Formula  Symmetry  System  Theory  Remark  Result
Ti₂Te₃  C2/m, no. 12  (100)-oriented surface, 6.0 Å film  r2SCAN  doubtful: the gap is so narrow that the bands may be crossed or inverted  computed direct band gap 0.068 eV
PtGeSb  P2₁/c, no. 14  (010)-oriented surface, 6.4 Å film  HSE06  -  computed direct band gap 0.658 eV
MgCdHgS₃  Imm2, no. 44  -  HSE06  -  computed direct band gap 2.005 eV; hole effective mass mh* harmonically averaged over directions 0.437 m_0
pyrite-type PbO₂  -  (001)-oriented surface, 8.1 Å film  r2SCAN+rVV10  -  computed direct band gap 0.671 eV
Mg₃SeTe₂  Cc, no. 9  (010)-oriented surface, 20.0 Å film  HSEsol  -  computed direct band gap 3.113 eV
tetragonal scheelite BiVO₄  -  (101)-oriented surface, 9.3 Å film  HLE16  -  computed direct band gap 2.654 eV
ZrNbNO₃  P2₁, no. 4  (100)-oriented surface, 5.0 Å film  PBEsol  -  computed direct band gap 2.472 eV
MgY2GeO6  R-3  -  optB86b-vdW  -  computed direct band gap 5.142 eV
ordered In₀.₂Ga₀.₈P₀.₄As₀.₆  I4̄m2, no. 119  -  r2SCAN  -  computed direct band gap 1.090 eV
BiGaSnTe  R3m, no. 160  -  HSE06+D3(BJ)  doubtful  computed direct band gap 0.446 eV
MgCd2ZnO4  C2/m  -  HSE06  -  computed direct band gap 2.344 eV
GaTaO₄  Pnc2, no. 30  -  HSE06  -  computed direct band gap 5.276 eV
RbAuSeS₂  C2/c, no. 15  -  HSE06  -  computed direct band gap 2.747 eV
CuGeNO  Pmc2₁, no. 26  (010)-oriented surface, 13.5 Å film  r2SCAN+D3(BJ)  -  computed direct band gap 1.294 eV
Cu₂CdGeSTe₃  Cm, no. 8  (010)-oriented surface, 4.2 Å film  HSE06  -  computed direct band gap 2.010 eV
InSiTe3  P-31m  sheet, 1 layer  LDA  -  computed direct band gap 0.824 eV
ScAlN2  P4/nmm  (001) surface, 8.4 Å film  optB88-vdW  -  computed direct band gap 0.860 eV
KLi₂AcBi₂  P3̄m1, no. 164  (112̄0)-oriented surface, 4.9 Å film  HSEsol  -  computed direct band gap 1.300 eV
GaAl₂P₃  P31m, no. 157  (101̄0)-oriented surface, 5.8 Å film  r2SCAN  -  computed direct band gap 1.752 eV
ordered GaSe₀.₅S₀.₅  Pm, no. 6  -  r2SCAN+rVV10  -  computed direct band gap 1.667 eV
BeHg₃Te₄  I4̄2m, no. 121  (100)-oriented surface, 6.3 Å film  HSE06  -  computed direct band gap 1.736 eV
NaC  Immm, no. 71  (010)-oriented surface, 10.8 Å film  HSE06  -  computed direct band gap 4.557 eV
Ba4SSe3  R-3m  -  SOGGA  -  computed direct band gap 2.081 eV
Rb₂NiS₂  Immm, no. 71  -  GW (G0W0@r2SCAN)  -  computed direct band gap 2.783 eV